compound, symmetry, functional, E_form [eV/atom]
AgGaSn2P4, I-4, DFT-r2SCAN, -0.14